| Formula | Symmetry | Case | Method | Remark | Trap level Et − Ev (2+/+) [eV] | Trap depth Ec − Et (2+/+) [eV] | Trap level Et − Ev (+/0) [eV] | Trap depth Ec − Et (+/0) [eV] | Trap level Et − Ev (0/2-) [eV] | Trap depth Ec − Et (0/2-) [eV] |
|---|---|---|---|---|---|---|---|---|---|---|
| alpha-silicon nitride | P31c, No. 159 | interstitial carbon (C_i) | r2SCAN with HSE06 band edges | a lower state may be missing; the host's gap may be too narrow | 1.45 | 4.69 | 2.28 | 3.85 | 3.23 | 2.90 |